Crystal	Symmetry	Theory	Remark	Result
KSr<sub>2</sub>GdSn<sub>12</sub>O<sub>16</sub>	#143	r2SCAN	the magnetic order is undecided	magnetization M 0.22 μB per atom
Ac<sub>2</sub>Ir<sub>2</sub>O<sub>7</sub>	#227	r2SCAN	the magnetic order is undecided	maximum local magnetic moment 0.35 Bohr magnetons; spontaneous magnetization 0.00 T; spin polarization ratio at the Fermi energy (absolute value) 0.00 %; energy gain of the FM state over the most stable alternative spin configuration -2 meV per magnetic atom
NaTaN<sub>2</sub> (1 1 0) surface	#33	r²SCAN+rVV10	may be polar	specific surface energy 2.01 J/m²
Cu<sub>24</sub>AsSe<sub>11</sub>	#1	r2SCAN	-	magnetization M 0.00 μB per atom
HfTi<sub>4</sub>C<sub>4</sub>As	#187	r2SCAN	-	mass per unit volume 6.92 g cm⁻³; formation energy with respect to competing phases 54 meV per atom; cohesive energy (E<sub>coh</sub>) 6.81 eV per atom; DOS(E<sub>F</sub>) 0.34 per eV per atom
Cs2C14Te3	P-1	r²SCAN+rVV10	-	mass per unit volume 3.58 g cm⁻³; formation energy with respect to competing phases 42 meV per atom; cohesive energy (E<sub>coh</sub>) 6.36 eV per atom; DOS(E<sub>F</sub>) 0.06 per eV per atom
K<sub>3</sub>SbO	#2	r²SCAN+rVV10	-	modulus of rigidity 9 GPa; elastic modulus 23 GPa
CrVO4-type indium phosphate (1 1 2) surface	-	r²SCAN+rVV10	-	specific surface energy 0.86 J/m²
SnGe<sub>3</sub>(SeO<sub>3</sub>)<sub>8</sub> (2 0 -1) surface	#2	r²SCAN+rVV10	-	specific surface energy 0.92 J/m²
BaLaAlTiO<sub>6</sub> (2 1 0) surface	#100	PBEsol	-	specific surface energy 1.31 J/m²
La<sub>3</sub>BC<sub>2</sub>O (1 0 0) surface	#63	r2SCAN	-	vacuum work function 2.00 eV
MgB<sub>2</sub>C<sub>2</sub> (0001) surface	#167	r2SCAN	-	vacuum work function 3.14 eV